Calculated properties

Calculations on ordered Ta0.5Nb0.5Co3 (P4/mmm) (-0.8% biaxial strain parallel to (001)) with DFT (PBEsol) yield a mean density of states in a window of roughly ±0.2 eV centred on EF of 0.959 states/eV per atom, an E(ε) − E(0) of 2.148 meV atom⁻¹ and a mean in-plane normal stress in the tension-positive convention of -3.540 GPa. With DFT (r2SCAN), we obtain for Sr2RuTaO6 (P4/mmm) (+1.6% biaxial strain parallel to (001)) a mean density of states in a window of roughly ±0.2 eV centred on EF of 0.210 states/eV per atom, a spin polarisation of the electronic states near the Fermi level of -80.04 %, a largest atomic spin magnetic moment of 0.833 Bohr magnetons, an E(ε) − E(0) of 8.303 meV atom⁻¹ and a mean in-plane normal stress in the tension-positive convention of 6.663 GPa. Calculations on a 2D slab of WS2 with DFT (PBE) yield a mean density of states in a window of roughly ±0.2 eV centred on EF of 0.420 states/eV per atom. Calculations on ordered Cd0.5Hg0.5O (P4/mmm) with DFT (PBE) yield a mean density of states in a window of roughly ±0.2 eV centred on EF of 0.172 states/eV per atom and an average electron speed at the Fermi level of 3.488 10⁵ m/s. Calculations on NbN (Fm-3m) with WC yield a mean density of states in a window of roughly ±0.2 eV centred on EF of 0.472 states/eV per atom. With rev-vdW-DF2, we obtain for SnCd3Se2Te2 (P4mm) a mean density of states in a window of roughly ±0.2 eV centred on EF of 0.250 states/eV per atom. Calculations on Pd4Se (P-421c) (+0.5% uniaxial deformation along [001]) with DFT (PBE) yield a mean density of states in a window of roughly ±0.2 eV centred on EF of 0.492 states/eV per atom, an E(ε) − E(0) of 0.088 meV atom⁻¹ and a uniaxial stress (tension positive) of 0.356 GPa. Calculations on CoAuIn4 (R-3m) (+1.2% biaxial strain in the (10-10) plane) with DFT (PBE) yield a mean density of states in a window of roughly ±0.2 eV centred on EF of 0.613 states/eV per atom, an E(ε) − E(0) of 2.064 meV atom⁻¹ and a mean in-plane normal stress in the tension-positive convention of 1.242 GPa. With DFT (LDA), we obtain for L10 NiCu (+4.5% biaxial strain parallel to (100)) (remark: doubtful) a mean density of states in a window of roughly ±0.2 eV centred on EF of 1.112 states/eV per atom. With PBE+rVV10L, we obtain for ordered Sn0.125Ge0.875 (Cm) a mean density of states in a window of roughly ±0.2 eV centred on EF of 0.046 states/eV per atom. Calculations on hcp Fe (P63/mmc) with optB88-vdW yield a mean density of states in a window of roughly ±0.2 eV centred on EF of 1.239 states/eV per atom and an average electron speed at the Fermi level of 3.675 10⁵ m/s. With RPBE, we obtain for Cr2NCl (P3m1) (remark: doubtful) a mean density of states in a window of roughly ±0.2 eV centred on EF of 1.246 states/eV per atom and an average electron speed at the Fermi level of 1.071 10⁵ m/s.